Simulation summary

Task: estimate the DFT (r2SCAN) result for H at the Σ5(001) twist GB in fcc Cu (interstitial, 3.13 solute atoms per nm²).
Answer: shortest H-Cu distance 1.70 Å, Bader charge of the H solute -0.26 e and expansion normal to the boundary, relative to the clean one 0.05 Å